Simulation summary

formula, symmetry, functional, remark, formation energy from the elements [eV atom⁻¹]
La4SeO, Cm, DFT-LDA, doubtful: it includes the strain energy of another functional's geometry, -1.43